## gold interstitial in amorphous Ru₅₀Ti₅₀, relaxed from the largest voids, mean over sites
DFT (r2SCAN) results
remark: not checked against measurements; a learned potential made the glass; other atoms move most in some hops
E_sol(TS) of the lowest-barrier hop, ref. bulk Au: 1.25 eV